DFT-HSE06 predicts that TiMn2Ga5 (I4/mmm) has a calculated band gap of 0.00 eV.
HSEsol predicts that a (001) thin film of ZrNb2Mo2 (slab thickness of about 9 Å, indexed in the ordered cell, Mo atoms nearest the surface replaced with Cr) (remark: doubtful) has a work function of 4.11 eV.